Calculated properties

InMnO3 [P63/mmc], spins alternating (0001) planes / HSE03 / computed energy band gap 0.00 eV
2H-SiC, at 12 GPa, starting from the wurtzite structure / DFT (PBEsol) / computed energy band gap 2.03 eV; vs experimental value: SiC (2H, P63mc) at ambient pressure: band gap 3.2 eV
CuSbS2O8 [Pm], -0.8% biaxial strain in the (001) plane / DFT (PBEsol) / a 4.718 angstrom / length of lattice vector b 6.596 angstrom / unit-cell edge length c 4.957 angstrom / theoretical density 4.107 g/cm³ / mean distance to the closest neighbouring atom 1.578 angstrom / minimum first-shell distance around Cu 1.962 angstrom
L12 Pt3Fe [Pm-3m] / LAK (remark: not the ground state) / magnetic moment per atom 1.27 μB/atom; vs experimental value: Pt3Fe (disordered fcc, Fm-3m): saturation moment per atom 1 μB (disordered by cold working, low temperature)
FeCo3PdNi3 [P-4m2] / DFT-LDA (remark: doubtful: it includes the strain energy of another functional's geometry) / E_form 0.04 eV per atom
ZrGe2SiO8 [Cmm2] / AM05 / computed energy band gap 2.53 eV
ordered Hf0.25Zr0.75O2 [Amm2], under biaxial strain of -3% in the (001) plane, other dimensions fixed / PET-MAD-S 1.6+D3(BJ) (machine-learned potential) / strain energy 40.30 meV/atom / average in-plane normal stress (+ tensile, − compressive) -20.63 GPa
Pt2TiCu9 [P4/mmm] / optB86b-vdW (remark: doubtful: it includes the strain energy of another functional's geometry) / E_form -0.08 eV per atom
Pb2HfTiO6 [R3m] / DFT (PBEsol) (remark: doubtful: it includes the strain energy of another functional's geometry) / energy relative to the Pmm2 phase 1.21 meV/atom
CaIrS2O [Cmcm], at p = 5 GPa / LAK / computed energy band gap 0.00 eV
Ti3VSi3Ge [Pm] / DFT (PBEsol) / density of states within about 0.2 eV of the Fermi energy 0.635 states/eV per atom
Mg2ZnO3 [P-3m1], uniaxial [0001] strain of -3.6%, laterally clamped / RPBE+D4 / static k value 12.9
marcasite-type FeSe2, uniaxial [001] strain of +3%, laterally clamped / mBJ (remark: doubtful) / computed smallest direct gap 1.451 eV
KAgO [I4/mmm] / DFT-LDA / computed energy band gap 1.57 eV
galaxite (MnAl2O4) / rigid-ion Morse (force field) / cell volume per atom 9.8 Å³/atom
CsBiF6 [R-3], (0001) in-plane biaxial strain of +1% / HSE06@PBE / computed energy band gap 5.07 eV
Hg7SSe6 [Imm2] / MACE-MPA-0 (machine-learned potential) / cell volume per atom 30.5 Å³/atom
K2TaNbO6 [Fm-3m] / DFT (PBE) / computed energy band gap 1.82 eV; vs experimental value: KTa0.5Nb0.5O3 (alloy): band gap 3.6 eV
InAuPdBi [F-43m], cell parameters taken from InAuPdSn / r2SCAN meta-GGA / mean distance to the closest neighbouring atom 2.965 angstrom / average Bi-site bond length (8 nearest neighbors) 2.965 angstrom
NbRu [P4/mmm], +1% uniaxial strain along [110] / DFT (PBEsol) / softest optical mode frequency at q = 0 (negative if unstable) 138.5 cm⁻¹
ordered W0.75Mo0.25Te2 [P-6m2], (0001) in-plane biaxial strain of +3% / DFT-LDA / electron effective mass m* 0.73 m_0
CdHgZn2S4 [P3m1] / DFT (PBE) / ΘD (elastic) 243.9 K
NbMoCo6 [P-6m2], -0.75% uniaxial strain along [0001] / DFT (PBE) (remark: doubtful) / spin polarization near EF 0.86 %
InGa2NAs2 [P3m1] / DFT-LDA / theoretical density 5.842 g/cm³ / mean distance to the closest neighbouring atom 2.236 angstrom / a 3.787 angstrom / unit-cell edge length c 9.569 angstrom / average N-site bond length (4 nearest neighbors) 2.158 angstrom